Simulation summary

[PBEsol] Pd at the symmetric Σ17 [001] tilt grain boundary with (530) boundary plane in bcc Mo, one solute atom per 0.87 nm² (remark: the same calculation in r2SCAN missed its lab check): segregation energy at the preferred site with respect to the substitutional position in bulk Mo (negative = exothermic) = -1.12 eV